LAK predicts that La2AlGaO6 (R-3) (remark: doubtful: it includes the strain energy of another functional's geometry) has a ΔEf of -3.35 eV per atom.
TASK gives PdSe2Br2Cl4 (P-1) (at 4 gigapascals) a calculated energy gap of 1.69 eV.
DFT-PBEsol predicts that W2IrPt (P4/mmm) has a density of states within about 0.2 eV of the Fermi energy of 0.509 states/eV per atom, an average Fermi velocity of 5.416 10⁵ m/s, an isotropic shear modulus μ (Hill approximation) of 198.8 GPa, a VRH-averaged elastic modulus E of 501.2 GPa, an elastic modulus C11 of 510.9 GPa and an elastic modulus C12 of 315.4 GPa.
DFT (LDA) gives HfNbCSn (P63mc) a density of states within about 0.2 eV of the Fermi energy of 0.509 states/eV per atom.
DFT-r2SCAN predicts that B3PAsSb (Cm) (+1.6% uniaxial strain along [100]) has a maximum first-shell bond length around antimony of 2.303 Å and an average Poisson strain of -0.163 %.
MACE-MPA-0+D3(BJ) (machine-learned potential) predicts that CeOHI (R-3m) has a ΔEf of -2.13 eV per atom.
PET-MAD-S 1.6 (machine-learned potential) predicts that Mg2HfO4 (Fd-3m) has a cell volume per atom of 11.3 Å^3/atom.
DFT-HSE06 gives Sc2CuSn (P4/mmm) a calculated energy gap of 0.00 eV.